When Hg2Mg2S3Se (No. 156) is calculated with SevenNet-l3i5 (machine-learned potential), the formation energy is -0.75 eV/atom.